a learned potential predicts that Cu2GeMnSe4 (space group I-42m, tetragonal) (pair: Cu Mn) has a MLIP energy of the most stable alternative ordering relative to the crystal (smallest cells, or any cell if clearly below the crystal, relaxed with the MLIP but not DFT) of 6 meV per atom.